Computed values

Compound	Symmetry	Case	Functional	Remark	Result
AlBGa₂N₄	P3m1	-	HSE	-	calculated minimum direct band gap 4.280 eV; orientationally averaged effective hole mass (harmonic average) 0.619 m0; G_Hill 74.16 GPa; isotropic Young's modulus in the Voigt–Reuss–Hill (VRH) scheme 200.5 GPa; elastic tensor component C11 307.4 GPa; elastic tensor component C12 217.2 GPa
Ge₄Se₃SnTe₂	R3m	-	TM	doubtful: it includes the strain energy of another functional's geometry	formation energy per atom -0.18 eV atom⁻¹
Au₃Ba₂Ga	Pmm2	-	GGA-PBEsol	-	electronic density of states near the Fermi level (within about 0.2 eV) 0.548 states/eV per atom
Zn2SnGeN4	I-4	-0.5% uniaxial strain along [001]	r²SCAN	-	avg. transverse strain ε_T 0.191 %
AgAlMo₅Ti	Pmm2	-	HSE	-	electronic density of states near the Fermi level (within about 0.2 eV) 0.634 states/eV per atom
Ag₃AuSe₂	R32	-	GGA-PBEsol	doubtful	average high-frequency dielectric constant 11.19; n_avg (long-wavelength limit, mean over directions) 3.345
GaNPSb	P3m1	on the lattice of GaAlNP	GGA-PBEsol	-	electronic density of states near the Fermi level (within about 0.2 eV) 0.247 states/eV per atom
Ge₂S₂SnTe	P3m1	-	GGA-PBEsol	-	average volume per atom 23.0 Å³ per atom
AgCu2AlO4	I-42m	-	PET-OMat-S (machine-learned potential)	-	G_Hill 29.10 GPa; isotropic Young's modulus in the Voigt–Reuss–Hill (VRH) scheme 80.07 GPa; elastic tensor component C11 214.2 GPa; elastic tensor component C12 134.9 GPa; elastic tensor component C13 102.7 GPa; elastic tensor component C33 86.76 GPa
Hf₂O₈SiSn	Cmm2	-	GGA-PBEsol	-	average volume per atom 11.1 Å³ per atom
Cl₄F₄K₃Rb	Amm2	-	r2SCAN+rVV10	doubtful	orientationally averaged effective hole mass (harmonic average) 2.863 m0
CuBSSe	I212121	-	PET-MAD-S 1.6 (machine-learned potential)	-	bulk modulus 100 GPa
CuNi₂Pt₂Ru₃	Fmmm	-1% biaxial strain in the (001) plane	HSE	-	average volume per atom 12.8 Å³ per atom
NbRhAu	I4mm	-	PET-OMat-S (machine-learned potential)	-	formation energy per atom -0.31 eV atom⁻¹
Cs3RbBr3I	Amm2	-	r2SCAN+D3(BJ)-ATM	doubtful	orientationally averaged effective hole mass (harmonic average) 2.232 m0
Pd₅Pt	Cmmm	-	r²SCAN	-	ρ 13.46 g cm⁻³; average nearest-neighbor distance ⟨d_NN⟩ 2.754 angstrom; lattice constant a 3.922 angstrom; b-axis length 11.69 angstrom; lattice parameter c 3.915 angstrom; Pd-site bond length averaged over the 12 nearest neighbours 2.766 angstrom